DFT results

Within DFT-r2SCAN, the (211) surface of KNbO3 (Pm-3m) (remark: may be polar) is found to have a surface energy of 2.13 J/m2. The (310) face of orthorhombic Hg2CdTe2S (Cmc21) was studied in r²SCAN+rVV10, where its surface energy equals 0.28 J/m2. Within DFT-r2SCAN, the (105) surface of Zr2N (I41/amd) is found to have a surface energy of 2.25 J/m2. Within DFT-r2SCAN, the (111) face of monoclinic PbY8Ta3O21 (C2) (remark: may be polar) is found to have a surface energy of 1.22 J/m2.